| compound | space group | system | functional | remark | result |
|---|---|---|---|---|---|
| zirconium orthosilicate | I4₁/amd | Gd_Zr defect, in the growth that favours it most | r²SCAN with HSE06 band edges | further charges may be stable | formation energy (charge +1, Fermi level at VBM) 2.55 eV; formation energy (charge 0, Fermi level at VBM) 2.36 eV; formation energy (charge -1, Fermi level at VBM) 3.16 eV |
| alpha-germanium monoselenide | Pnma | N_Se defect, in the growth that favours it most | r²SCAN+rVV10 with HSE06 band edges | - | formation energy (charge -1, Fermi level at VBM) 2.61 eV |
| C₁₅H₁₀CdO₆ | P2/c | Cl_O defect, site 2e at 0 0.51 0.25, in equilibrium with the phases into which the crystal would decompose | r²SCAN+rVV10 with HSE06 band edges | further charges may be stable | formation energy (charge +1, Fermi level at VBM) -0.16 eV |
| AgBaSF | P4/nmm | Ni_Ag defect, in the growth that favours it most | r²SCAN with HSE06 band edges | further charges may be stable | formation energy (charge +3, Fermi level at VBM) 0.00 eV |
| La3BO3N2 | Pnma | C on O's site, site 4c at 0.4 0.25 0.42, in the growth that favours it most | r²SCAN with HSE06 band edges | - | formation energy (charge +2, Fermi level at VBM) 0.36 eV |
| Hf₂MgO₅ | Cmcm | Nb_Hf defect, in the growth that favours it most | r²SCAN with HSE06 band edges | - | formation energy (charge +1, Fermi level at VBM) -3.71 eV; formation energy (charge 0, Fermi level at VBM) 0.60 eV; formation energy (charge -1, Fermi level at VBM) 5.94 eV; formation energy (charge -2, Fermi level at VBM) 12.16 eV; formation energy (charge -3, Fermi level at VBM) 18.61 eV |
| Ag₂ZrSe₂O₆F₂ | Cmce | Nb_Zr defect, in equilibrium with the phases into which the crystal would decompose | r²SCAN with HSE06 band edges | further charges may be stable | formation energy (charge +1, Fermi level at VBM) -0.62 eV; formation energy (charge 0, Fermi level at VBM) 1.70 eV; formation energy (charge -1, Fermi level at VBM) 3.99 eV |
| MgTe₂O₅ | Pbcn | Fe_Mg defect, in the growth that favours it most | r²SCAN with HSE06 band edges | further charges may be stable | formation energy (charge +1, Fermi level at VBM) -1.03 eV; formation energy (charge 0, Fermi level at VBM) 0.64 eV |
| lithium orthoniobate | P2/c | Nb_Li defect, site 2e at 0 0.09 0.25, in the growth that favours it most | r²SCAN with HSE06 band edges | further charges may be stable | formation energy (charge -2, Fermi level at VBM) 11.49 eV |
| NbLaCa₂O₆ | R3 | La_Ca defect, site 3a at 0 0 0, in the growth that favours it most | r²SCAN with HSE06 band edges | further charges may be stable | formation energy (charge 0, Fermi level at VBM) 1.09 eV |
| double perovskite TaInSr₂O₆ | - | Ni_Ta defect, in the growth that favours it most | r²SCAN with HSE06 band edges | further charges may be stable | formation energy (charge +2, Fermi level at VBM) 0.44 eV |
| TiCuPSe₅ | P1̄ | Seᵢ defect, in the growth that favours it most | r²SCAN+rVV10 with HSE06 band edges | - | formation energy (charge -2, Fermi level at VBM) 3.00 eV |